Simulation summary

We ran r2SCAN on W4CrFePtCu (space group Pma2) and found that its net magnetic moment is 0.1 μB per atom.